1. MnPt2Al4 (R-3m), (10-11) surface, slab thickness = 10.8 Å: BEEF-vdW electron work function 4.52 eV
2. Nb4GaGe (P4/mcc), (101) surface, slab thickness = 4.0 Å: r2SCAN meta-GGA electron work function 4.28 eV
3. PtAgBi6 (R-3), (11-20) surface, slab thickness = 10.5 Å: DFT (PBEsol) electron work function 4.13 eV
4. BaRu2O6 (Pbam), (100) surface, slab thickness = 6.0 Å: r2SCAN meta-GGA electron work function 4.16 eV
5. Mo2Al (P-3m1), (10-11) surface, slab thickness = 6.6 Å: HSE12s electron work function 3.90 eV
6. VMo2, (010) film, approximately 11 Å thick, {110} in cubic notation, with niobium replacing the outermost vanadium: DFT-LDA electron work function 4.82 eV
7. Mg3Ge2 (P4_32_12), (100) surface, slab thickness = 8.0 Å: rMS-RPBEl electron work function 3.68 eV
8. BaRhIn2, (001) film, about 8 Å thick, with Al for the outermost In: HSE06 hybrid DFT electron work function 3.65 eV
9. Hf4CN3 (P4/mmm), (110) surface, slab thickness = 6.8 Å: HSE06 hybrid DFT (remark: doubtful) electron work function 2.27 eV
10. WMo2Ge6 (Immm), (010) surface, slab thickness = 16.4 Å: MS1 electron work function 4.46 eV
11. WMo9 (P4/mmm), (110) surface, slab thickness = 4.4 Å: DFT (PBEsol) electron work function 4.52 eV
12. Cr2AlC (chromium aluminum carbide) (R-3m), (11-20) surface, slab thickness = 5.6 Å: HSE06 hybrid DFT electron work function 3.95 eV